First-principles data

DFT-PBEsol predicts that Ga2RbF7 (Cmmm) has an average electronic part of the relative permittivity of 2.457 and a polarization-averaged long-wavelength refractive index of 1.567.
DFT-PBEsol predicts that AgCuNa4Cl6 (Cmmm) has an average electronic part of the relative permittivity of 3.516 and a polarization-averaged long-wavelength refractive index of 1.875.
DFT-PBEsol gives ScY7O12 (Pm) an average electronic part of the relative permittivity of 4.943 and a polarization-averaged long-wavelength refractive index of 2.223.
DFT-PBEsol predicts that GaAgMgCaSe4 (I-4) has an average electronic part of the relative permittivity of 6.252 and a polarization-averaged long-wavelength refractive index of 2.500.